Calculations on the reaction [C2H6N]* + MoO2Cl2 → Cl* + [C2H6N]MoO2Cl at a full inhibitor layer of (dimethylamino)trimethylsilane (bound by SiMe3(NMe2) + F* → C2H6N* + SiC3H9F; 2.5 per nm²) on amorphous HfO2 with 6.7 F per nm² (1.19 nm² cell, gas at 10 Pa) with transition-state theory on rev-vdW-DF2//r²SCAN+rVV10 (remark: not checked against measurements; from a constrained structure, not a true saddle; one patch of a glass that a learned potential made; the slab has a lower form; with estimated vibrations) yield a log10 of net reaction events per site per second at 250 °C, disregarding competing reactions of -3.0, a log10 of net reaction events per site per second at 400 °C, disregarding competing reactions of -2.5 and a log10 of net reaction events per site per second at 550 °C, disregarding competing reactions of -2.2. With transition-state theory on r²SCAN+rVV10, we obtain for the reaction MoCl5 → MoCl4* + Cl* at a full inhibitor layer of CF3C2H4SH (bound by CF3C2H4SH → C3H4SF3* + ½ H2; 5.6 per nm²), less one molecule per cell, on pristine (100) surface of TiN (1.78 nm² cell, gas at 10 Pa) (remark: not checked against measurements; a product has no bond to the surface, and might desorb; with estimated vibrations) a log10 kr (reverse reaction, kr in s⁻¹) at 400 °C of 0.3.